N-type conduction in monoclinic SrTeO₃ (P2₁/c) was studied in r2SCAN with spin–orbit coupling, where its Seebeck coefficient at 600 K and a carrier concentration of 1e+18 cm⁻³ equals -647 uV/K, its Seebeck coefficient at 600 K and a carrier concentration of 1e+19 cm⁻³ equals -449 uV/K, its Seebeck coefficient at 600 K and a carrier concentration of 1e+20 cm⁻³ equals -253 uV/K and its Seebeck coefficient at 600 K and a carrier concentration of 1e+21 cm⁻³ equals -87 uV/K.
Within r2SCAN with spin–orbit coupling, n-type conduction in hexagonal GaSrAsO (P6₃mc) is found to have a Seebeck coefficient at 600 K and a carrier concentration of 1e+18 cm⁻³ of -451 uV/K, a Seebeck coefficient at 600 K and a carrier concentration of 1e+19 cm⁻³ of -262 uV/K and a Seebeck coefficient at 600 K and a carrier concentration of 1e+20 cm⁻³ of -103 uV/K.
P-type carriers in monoclinic TaTiLaO₆ (C2) was studied in HSE06 with spin–orbit coupling, where its Seebeck coefficient at 600 K and a carrier concentration of 1e+18 cm⁻³ equals 789 uV/K, its Seebeck coefficient at 600 K and a carrier concentration of 1e+19 cm⁻³ equals 591 uV/K, its Seebeck coefficient at 600 K and a carrier concentration of 1e+20 cm⁻³ equals 394 uV/K and its Seebeck coefficient at 600 K and a carrier concentration of 1e+21 cm⁻³ equals 208 uV/K.
P-type carriers in cubic AlGa₃N₄ (P4̄3m) was studied in HSE06 with spin–orbit coupling, where its Seebeck coefficient at 600 K and a carrier concentration of 1e+18 cm⁻³ equals 750 uV/K, its Seebeck coefficient at 600 K and a carrier concentration of 1e+19 cm⁻³ equals 552 uV/K, its Seebeck coefficient at 600 K and a carrier concentration of 1e+20 cm⁻³ equals 354 uV/K and its Seebeck coefficient at 600 K and a carrier concentration of 1e+21 cm⁻³ equals 166 uV/K.
N-type conduction in tetragonal BeZnSi₂N₄ (I4̄) was studied in r2SCAN with spin–orbit coupling, where its Seebeck coefficient at 600 K and a carrier concentration of 1e+18 cm⁻³ equals -482 uV/K, its Seebeck coefficient at 600 K and a carrier concentration of 1e+19 cm⁻³ equals -287 uV/K and its Seebeck coefficient at 600 K and a carrier concentration of 1e+20 cm⁻³ equals -116 uV/K.
Within HSE06 with spin–orbit coupling, electrons in La2ZnO4 (C2/m) is found to have a Seebeck coefficient at 600 K and a carrier concentration of 1e+18 cm⁻³ of -504 uV/K, a Seebeck coefficient at 600 K and a carrier concentration of 1e+19 cm⁻³ of -308 uV/K and a Seebeck coefficient at 600 K and a carrier concentration of 1e+20 cm⁻³ of -132 uV/K.
N-type conduction in β-WO₃ (Pbcn) was studied in r2SCAN with spin–orbit coupling, where its Seebeck coefficient at 600 K and a carrier concentration of 1e+18 cm⁻³ equals -599 uV/K, its Seebeck coefficient at 600 K and a carrier concentration of 1e+19 cm⁻³ equals -402 uV/K, its Seebeck coefficient at 600 K and a carrier concentration of 1e+20 cm⁻³ equals -211 uV/K and its Seebeck coefficient at 600 K and a carrier concentration of 1e+21 cm⁻³ equals -57 uV/K.
P-type carriers in hexagonal PdLaSb (P6₃/mmc) was studied in r2SCAN with spin–orbit coupling (remark: The undoped crystal's own electrons and holes change the coefficient by 10 μV/K or more up to 10²⁰ per cm³ at 300 K, up to 10²⁰ at 600 K and up to 10²⁰ at 900 K, and the second set's often at heavier doping and lower temperature too. Those values, of which some even have their sign reversed, hang on the overlap, and on giving electrons and holes the same relaxation time. HSE06 gives these bands no gap), where its Seebeck coefficient at 600 K and a carrier concentration of 1e+18 cm⁻³ equals -6 uV/K, its Seebeck coefficient at 600 K and a carrier concentration of 1e+19 cm⁻³ equals -5 uV/K, its Seebeck coefficient at 600 K and a carrier concentration of 1e+20 cm⁻³ equals 7 uV/K and its Seebeck coefficient at 600 K and a carrier concentration of 1e+21 cm⁻³ equals 26 uV/K.